We ran r2SCAN ΔSCF on r2SCAN+rVV10 geometries on a surface O atom (bonded to 3 Hf, and to Si of the adsorbate; 0.9 Å below the adsorbate-free surface's top heavy atom) beside intact adsorbed SiBr4 on hydroxylated monoclinic HfO$_{2}$ (-111) facet with 2.3 terminal OH and 2.3 μ-OH groups per nm² (adsorption density 0.76 nm⁻²) (remark: its lab check passed, but had no case like this; partly dissociated, with a bond stretched by over 18%; at best metastable, as a reacted form is lower) and found that its core-level O 1s binding energy (from the vacuum level of the adsorbate-free surface, calibrated to one measured line) is 536.00 eV, its core-level O 1s binding-energy shift (relative to the substrate's own line) is 0.79 eV, its initial-state part of the O 1s shift (relative to the substrate's own line) is 0.56 eV and its final-state (screening) part of the O 1s shift (relative to the substrate's own line) is 0.23 eV.